{"formula": "Mn₂FeInN", "sg": "P4/mmm", "xc": "DFT-r2SCAN", "enthalpy of formation [eV atom⁻¹]": -0.2}
{"formula": "BaRh4Sn6", "sg": "I-42m", "xc": "DFT-r2SCAN", "ρλ along the worst axis [×10⁻¹⁶ Ω m²]": 63.9}